DFT results

Zr₃B₄ (space group Immm) | PBEsol | average DOS within approximately ±0.2 eV of the Fermi level 0.470 states/eV per atom
Cu₇Al₃ (space group C2/m), (100) surface, 12.8-Å-thick slab | r²SCAN+D4 | average DOS within approximately ±0.2 eV of the Fermi level 0.341 states/eV per atom